We ran AM05 on a neutral Al vacancy (site 4 of 5) in Ga2Al5As7 in R3m (42-atom cell, from the pure elements) (remark: doubtful: it includes the strain energy of another functional's geometry) and found that its formation energy is 3.85 eV.

We ran GGA-PBEsol on BaY2SeS2 in C2/m and found that its density of states within about 0.4 eV of the Fermi level is 0.377 states/eV per atom and its energy of mixing from BaY2S3 and BaY2Se3 in the P-3m1 structure is 3.318 meV/atom.